DFT results

MACE-MPA-0 (machine-learned potential) gives V₂GeO₆ in C2/m a lowest q = 0 optical phonon frequency ν_opt (minus sign if imaginary) of -169.9 cm^-1.